DFT results

Niobium replacing zinc in ordered Mg₀.₁₂₅Zn₀.₈₇₅Se in F4̄3m, no. 216 (alloy with ordered site occupancy, 4b crystallographic site with 4 adjacent selenium atoms, 2.47 Å away on average) was studied in DFT-HSE06, where its dNN(Nb–Se) at q = 0 equals 2.59 angstrom and its niobium displacement from the lattice site in the 0 charge state equals 0.20 angstrom.